Simulation summary

Q: What does HSE give for CrPTe3 (space group C2/m, monoclinic) (+2% (001) biaxial strain)?
A: The largest local magnetic moment (spin contribution) is 3.309 μ_B.

Q: What does HISS give for CrBiTe2 (space group R-3m)?
A: The largest local magnetic moment (spin contribution) is 3.405 μ_B.

Task: estimate the SOGGA11 result for CoCrH6 (space group R-3).
Answer: largest local magnetic moment (spin contribution) 2.885 μ_B

Q: What does GGA-PBEsol give for Ba4ZnCuF12 (space group C2/m, monoclinic)?
A: The largest local magnetic moment (spin contribution) is 0.701 μ_B.

Q: What does HISS give for Li3NpS4 (space group Fmmm, orthorhombic)?
A: The largest local magnetic moment (spin contribution) is 2.435 μ_B.

Task: estimate the PBE+U result for CaFe3O4 (space group R-3c, rhombohedral).
Answer: largest local magnetic moment (spin contribution) 3.730 μ_B

Q: What does rVV10 give for C4H12Br4FeP (space group F-43m, cubic) (-1% (001) biaxial strain)?
A: The largest local magnetic moment (spin contribution) is 3.671 μ_B, the strain energy is 0.188 meV/atom and the mean biaxial stress (tension positive) is -0.207 GPa.

Task: estimate the rev-vdW-DF2 result for Ta2WVS8 (space group P3m1, trigonal).
Answer: largest local magnetic moment (spin contribution) 0.802 μ_B

Task: estimate the SCAN result for CrPt2In (space group P4/mmm, tetragonal) (+2.4% (001) biaxial strain).
Answer: largest local magnetic moment (spin contribution) 3.748 μ_B

Task: estimate the HSE result for FePdSe4 (space group C2/m, monoclinic) (120° magnetic spiral).
Answer: largest local magnetic moment (spin contribution) 2.664 μ_B

Q: What does r²SCAN give for Pb2FeSbO6 (space group Fm-3m, cubic) (remark: not the ground state)?
A: The largest local magnetic moment (spin contribution) is 4.125 μ_B.

Task: estimate the r²SCAN+SOC result for 1T-Gd2CCl2.
Answer: largest local magnetic moment (spin contribution) 6.751 μ_B and largest single-atom μ_orb (magnitude) 0.006 μ_B